DFT results

| compound | space group | case | functional | remark | result | experiment |
|---|---|---|---|---|---|---|
| FePtCu$_2$ (100) | I$\bar{4}$m2, tetragonal | film thickness 7.4 Å | DFT (PBEsol) | - | net spin moment 0.8 μB/atom | - |
| Hf$_2$VS$_3$Se$_3$ | Cm, monoclinic | 2D sheet, 2-layer | HSE06+D3(BJ) | doubtful | VBM depth below vacuum 6.1 eV | - |
| CoPdNi2 | P3m1 | (11-20) surface, 7.7 Å film | HISS | doubtful: the cells may be in different spin or electronic states, so their differences needn't come from the stated change | maximum local spin moment 2.350 Bohr magnetons | - |
| tetragonal hafnia (100) | - | film thickness 5.3 Å | PBE0@PBE | doubtful: the cell's symmetry or starting geometry may have kept it from a lower structure | calculated E$_{gap}$ 5.0 eV | bulk HfO2 (phase not stated): band gap = 5.6 eV |